We ran r2SCAN+rVV10//rev-vdW-DF2 on the loss of H from cyclo[CH2CHCHCHCHCH](a) to yield C6H6(a) + H(a) on Ir(211) (remark: the same calculation in rev-vdW-DF2 missed its lab check) and found that its reaction barrier measured from the adsorbed reactant is 0.69 eV. When the reaction MoO2Cl* → MoO2* + Cl* on Mo/Si-terminated tetragonal MoSi2(110) is calculated with r2SCAN+rVV10//rev-vdW-DF2 (remark: this method puts whole depositions too far uphill), the ΔE of reaction with adsorbates at infinite separation is 0.03 eV.